Calculated properties

PBEsol gives a (10-10)-oriented surface of hexagonal Ag2V3S6Se (P-62m) (4.7 Å thick) a DOS within ~0.2 eV of EF of 0.634 states/eV per atom.
LDA predicts that S substituting for Se (site 2 of 2) in orthorhombic La4SbSe3 (Pmmm) (1 out of 12) (remark: doubtful: it includes the strain energy of another functional's geometry) has a substitution energy E_sub of -0.40 eV.